* Si, Zn_Si defect, charge -1, spin 1/2, about Cs symmetry, nucleus: Si with 4 Si at 2.36 to 2.37 Å, 3.81 Å from the atom with the most spin, mean of 2 alike: DD-PBE0 on HSE06 geometries site spin magnetisation (Voronoi-cell integration) 0.032 electrons